Au<sub>2</sub>Ba<sub>2</sub>O<sub>8</sub>Sr<sub>3</sub> (Fmm2) / PBEsol+D3(BJ) / hole eff. mass (directional harmonic avg.): 1.471 m_e
Ga<sub>2</sub>Mg<sub>2</sub>S<sub>2</sub>Se<sub>3</sub> (P-3m1), 2D form, 1L nanosheet / r²SCAN+D3(BJ) / hole eff. mass (directional harmonic avg.): 0.399 m_e
Pb<sub>2</sub>SSe (Fmmm) / r2SCAN (remark: doubtful) / hole eff. mass (directional harmonic avg.): 0.141 m_e
AlCuTe<sub>2</sub> (Pm) / TASK / hole eff. mass (directional harmonic avg.): 0.409 m_e
GeI<sub>4</sub>Pb (C2/m), 2D form, N = 2 layers / LDA (remark: doubtful) / hole eff. mass (directional harmonic avg.): 1.095 m_e
As<sub>2</sub>Se<sub>3</sub> (P-3m1) / rVV10 / hole eff. mass (directional harmonic avg.): 0.382 m_e
Cu<sub>2</sub>Ga<sub>3</sub>In<sub>3</sub>P<sub>4</sub>S<sub>4</sub> (I222) / r2SCAN / hole eff. mass (directional harmonic avg.): 0.360 m_e / enthalpy of mixing ΔH<sub>mix</sub> from the P-4m2 end members CuIn<sub>3</sub>P<sub>2</sub>S<sub>2</sub> and CuGa<sub>3</sub>P<sub>2</sub>S<sub>2</sub>: 7.652 meV per atom
Zr2Pt2GaBi (I-42d) / PBEsol / hole eff. mass (directional harmonic avg.): 0.506 m_e
VOF3 (P21/c) / rVV10 (remark: doubtful) / hole eff. mass (directional harmonic avg.): 7.338 m_e
BaF<sub>8</sub>Ra<sub>3</sub> (Pm-3m) / PBEsol / hole eff. mass (directional harmonic avg.): 3.108 m_e / isotropic shear modulus μ (Hill approximation): 23.40 GPa / aggregate Young's modulus Y (VRH): 61.84 GPa / max. Γ phonon freq. (computed cell): 307.2 1/cm / enthalpy of mixing ΔH<sub>mix</sub> from the Fm-3m end members RaF<sub>2</sub> and BaF<sub>2</sub>: 2.252 meV per atom / Hill-averaged Poisson ratio: 0.321
Ge<sub>6</sub>SSe<sub>6</sub>Sn<sub>2</sub>Te (Imm2) / PBEsol (remark: doubtful) / hole eff. mass (directional harmonic avg.): 0.294 m_e
HfMoO<sub>5</sub> (C2/c) / r2SCAN (remark: doubtful) / hole eff. mass (directional harmonic avg.): 0.631 m_e
Ge<sub>5</sub>SSe<sub>3</sub>SnTe<sub>2</sub> (Cm) / r2SCAN / hole eff. mass (directional harmonic avg.): 0.092 m_e
IrKSeTe (C2/m) / LAK / hole eff. mass (directional harmonic avg.): 1.001 m_e
As<sub>3</sub>Ga<sub>2</sub>In<sub>3</sub>P<sub>2</sub> (Cm) / r²SCAN+D3(BJ)-ATM / hole eff. mass (directional harmonic avg.): 0.123 m_e
BaSr2Te3 (C2/c) / GAM / hole eff. mass (directional harmonic avg.): 0.398 m_e
AgLi<sub>2</sub>PSe<sub>4</sub> (I-42m) / r2SCAN / hole eff. mass (directional harmonic avg.): 0.958 m_e / median photon energy hν for optical transitions: 5.285 eV / enthalpy of mixing ΔH<sub>mix</sub> from the I-42m end members Li<sub>3</sub>PSe<sub>4</sub> and Ag<sub>3</sub>PSe<sub>4</sub>: -9.792 meV per atom
AlVO4 (Cmcm) / r2SCAN / hole eff. mass (directional harmonic avg.): 1.935 m_e
CdPb<sub>2</sub>SSe<sub>2</sub> (Imm2) / r²SCAN+SOC (remark: doubtful) / hole eff. mass (directional harmonic avg.): 0.302 m_e
GeO<sub>8</sub>SiSn<sub>2</sub> (C2) / PBEsol (remark: doubtful) / hole eff. mass (directional harmonic avg.): 4.355 m_e
Br<sub>2</sub>O<sub>4</sub>Pb<sub>2</sub>SnTe (Amm2) / HSE06 / hole eff. mass (directional harmonic avg.): 1.129 m_e
MgAg2SiTe3S (Cm) / r2SCAN / hole eff. mass (directional harmonic avg.): 0.558 m_e / isotropic shear modulus μ (Hill approximation): 15.03 GPa / aggregate Young's modulus Y (VRH): 40.71 GPa / enthalpy of mixing ΔH<sub>mix</sub> from the I-42m end members MgAg<sub>2</sub>SiTe<sub>4</sub> and MgAg<sub>2</sub>SiS<sub>4</sub>: 21.17 meV per atom / Hill-averaged Poisson ratio: 0.354 / polycrystalline longitudinal sound velocity: 3.659 km s⁻¹
Sn2PtS6 (C2/m) / HSE12 (remark: doubtful) / hole eff. mass (directional harmonic avg.): 1.075 m_e
NaLiMnIBr3 (P1) / r2SCAN / hole eff. mass (directional harmonic avg.): 2.761 m_e / isotropic shear modulus μ (Hill approximation): 2.73 GPa / aggregate Young's modulus Y (VRH): 7.19 GPa / largest on-site spin moment: 4.491 μ_B / Hill-averaged Poisson ratio: 0.317 / polycrystalline longitudinal sound velocity: 1.777 km s⁻¹
Bi2SO6 (C2/c) / r2SCAN / hole eff. mass (directional harmonic avg.): 1.349 m_e
ClI<sub>3</sub>O<sub>8</sub>Rb<sub>4</sub> (Imm2) / r2SCAN / hole eff. mass (directional harmonic avg.): 1.103 m_e / enthalpy of mixing ΔH<sub>mix</sub> from the Cmcm end members RbO<sub>2</sub>Cl and RbO<sub>2</sub>I: 7.159 meV per atom
Bi3SbS2Se2Te2 (Pm) / r²SCAN+D3(BJ) / hole eff. mass (directional harmonic avg.): 0.344 m_e / enthalpy of mixing ΔH<sub>mix</sub> from the Pm end members Sb<sub>2</sub>SSeTe and Bi<sub>2</sub>SSeTe: -0.156 meV per atom
Br<sub>3</sub>ClPdTl<sub>2</sub> (Amm2) / optB88-vdW / hole eff. mass (directional harmonic avg.): 0.618 m_e
Br<sub>3</sub>Cs<sub>2</sub>I (Cm) / WC (remark: doubtful) / hole eff. mass (directional harmonic avg.): 1.812 m_e
YSiTe3 (P-31m), sheet, 3 layers / rVV10 / hole eff. mass (directional harmonic avg.): 0.261 m_e
Ca<sub>2</sub>Cl<sub>2</sub>S (R-3m) / r²SCAN+D4 / hole eff. mass (directional harmonic avg.): 1.048 m_e
Br<sub>2</sub>HfS<sub>2</sub> (C2/m) / GLLB-SC / hole eff. mass (directional harmonic avg.): 3.048 m_e